Simulation summary

crystal; space group; theory; heat of formation [eV atom⁻¹]
CuScS2; Pnma; DFT-r2SCAN; -1.5
Fe1 Mn2; C2/c; DFT-r2SCAN; 0.1
Ac3 Ce1 O8 Rb4; R-3m; r2SCAN+U; -2.8
Sr2AgPbCl8; P-1; r2SCAN+rVV10; -1.9
Ag4 Al7; C2/m; DFT-r2SCAN; 0.0
LaAu5Ge2; Immm; DFT-r2SCAN; -0.4
Au1 Lu1 Si1; P-6m2; DFT-r2SCAN; -0.8
MgB4O7; Cmcm; DFT-r2SCAN; -2.7